Simulation summary

gas-phase oxidative addition Pt(CH3)2(cod) + N2H4 → Pt(CH3)2(NH2)2(cod), cod: 1,5-cyclooctadiene / ωB97X-D3(BJ) (remark: the path may end in a higher isomer of the product) / distance between the formerly bonded N atoms in the product 4.17 Å / N–N Mayer bond order in the product (cleaved bond) 0.12 / newly formed Pt–N bond distance in the product 2.09 Å / Pt–N Mayer bond order in the product (new bond) 0.92 / Hirshfeld charge at the Pt center of the product 0.56 e
transition state of the gas-phase oxidative addition Ru(acac)2(CO) + N2H4 → Ru(acac)2(NH2)2(CO), singlet path, step 2 of 2; acac: acetylacetonate / ωB97X-D3(BJ) (remark: spin-contaminated) / length of the N-N bond cleaved in the reaction 1.99 Å / Mayer bond order of the N-N bond cleaved in the reaction 0.52 / ruthenium–nitrogen distance of the shorter bond formed during the reaction 1.89 Å / Mayer bond order of the shorter Ru-N bond formed in the reaction 1.06 / ruthenium–nitrogen distance of the longer bond formed during the reaction 2.12 Å / ruthenium–nitrogen Mayer bond order for the longer bond formed during the reaction 0.63